Task: estimate the rev-vdW-DF2 result for the reaction H2* → 2 H* on Mo(110) precovered with 2.9 (CH3)3CN per nm² (1.75 nm² cell) (remark: this method missed its lab check on clean surfaces' barriers).
Answer: reverse activation energy relative to the separately adsorbed products 1.22 eV and energy of the activated complex relative to the reactant in the gas phase -0.31 eV